## a-SiO₂ with a surface OH coverage of 4.1 per nm², reaction O-H* + Mn(iPr-amd)2 → O-Mn(iPr-amd)* + HiPr-amd (Mn(iPr-amd)2 = bis(N,N'-diisopropylacetamidinato)manganese) at a full inhibitor layer of (dimethylamino)trimethylsilane (bound by SiMe3(NMe2) + H* → SiC3H9* + C2H7N; 2.8 per nm²), supercell area of 1.45 nm²
HSE06-D3(BJ)//r2SCAN+rVV10 results
remark: not checked against measurements; one patch of a glass that a learned potential made; the slab has a lower form
reaction energy (from the separated reactants to the adsorbed products): 1.22 eV
reaction energy (from the separated reactants to the separated products): 0.44 eV

## a-HfO₂ with a surface OH coverage of 6.7 per nm², reaction [C4H9S]* + InMe3 → Me* + [C4H9S]InMe2 (InMe3 = trimethylindium) at a full inhibitor layer of butanethiol (bound by BuSH + OH* → C4H9S* + H2O; 3.3 per nm²), less one molecule per cell,, supercell area of 1.19 nm²
optB88-vdW//r2SCAN+rVV10 results
remark: not checked against measurements; one patch of a glass that a learned potential made
reaction energy (from the separated reactants to the separated products): 1.81 eV

## bare TiN(100) surface, H2 adsorbed on a full inhibitor layer of benzenethiol (bound by PhSH → C6H5S* + ½ H2; 2.8 per nm²), supercell area of 1.78 nm²
r2SCAN+rVV10 results
shortest distance from the molecule's H to the surface's Ti: 2.14 Å
net Bader charge of the adsorbed molecule: -0.02 e

## Ru(0001) surface covered by a quarter monolayer of oxygen on hcp sites in a (2×2) pattern, (cyclopentadienyl)tris(dimethylamido)hafnium adsorbed, supercell area of 1.01 nm²
optB88-vdW//r2SCAN+rVV10 results
remark: not checked against measurements; crowded by its periodic images; the adsorbed molecule has a nearly broken bond
molecular adsorption energy (negative if bound): -2.19 eV

## bare tungsten(110), reaction HfCl4 → HfCl3* + Cl* at a full inhibitor layer of butylsilane (bound by SiH3(nBu) → SiC4H11* + ½ H2; 4.7 per nm²), less one molecule per cell,, supercell area 1.48 nm², p_gas = 10 Pa
transition-state theory on r2SCAN+rVV10 results
remark: not checked against measurements; from a constrained structure, not a true saddle; the reference layer relaxed to a lower form; the top may be a constrained point on the way into the layer; with estimated vibrations
log10 of the prefactor of the reaction from the adsorbed state in s⁻¹ (250 °C): 12.1
log10 of the rate constant of the reaction from the adsorbed state in s⁻¹ (250 °C): 5.6